First-principles data

We ran WC on HfTiRuN3 (I4mm) (remark: doubtful: it includes the strain energy of another functional's geometry) and found that its formation enthalpy is -1.11 eV per atom.
When AlGaIn2P3Sb (Cm) (-1% biaxial strain in the (001) plane) is calculated with DFT-HSE06 (remark: without LO-TO splitting), the ω_max(Γ) is 394 cm-1.
When SnHf2SiO8 (Cmm2) (on the lattice of Hf2SnTiO8) is calculated with PET-OMat-S (machine-learned potential) (remark: without LO-TO splitting), the ω_max(Γ) is 715 cm-1.
We ran DFT-r2SCAN on MoSi2-type AlCr2 (-0.8% biaxial strain in the (110) plane) and found that its cell volume per atom is 12.2 Å^3/atom.
When ZnPt2Rh (Cmmm) (-4.5% biaxial strain in the (001) plane) is calculated with HSEsol, the theoretical band gap is 0.00 eV.
When Y3Sc2InN6 (P3m1) is calculated with PET-OMat-S (machine-learned potential) (remark: doubtful), the average lattice thermal conductivity at 300 K is 7.079 W m⁻¹ K⁻¹, the lattice thermal conductivity perpendicular to the c axis at 300 K is 7.565 W m⁻¹ K⁻¹, the phonon thermal conductivity along the c-axis at 300 K is 6.106 W m⁻¹ K⁻¹ and the direction-averaged lattice contribution to the thermal conductivity at 300 K with every element isotopically pure is 7.081 W m⁻¹ K⁻¹.
When GeSiO4 (Cmmm) (+1.6% biaxial strain in the (010) plane) is calculated with DFT-HSE06, the theoretical Eg^dir is 4.823 eV.
When ZrLi2RbKTe4 (P2) is calculated with SG4, the formation enthalpy is -0.92 eV per atom.
When ScIn2N3 (P3m1) (-2% biaxial strain in the (0001) plane) is calculated with DD-RSH-CAM, the theoretical Eg^dir is 1.664 eV.
When Ru2MoW3 (Cmmm) is calculated with DFT-PBEsol, the formation enthalpy is 0.18 eV per atom.
When PdPtZr6 (Pm-3) is calculated with DFT-PBEsol, the formation enthalpy is -0.46 eV per atom.
When TaS2H (R3m) is calculated with optB88-vdW, the formation enthalpy is -1.12 eV per atom.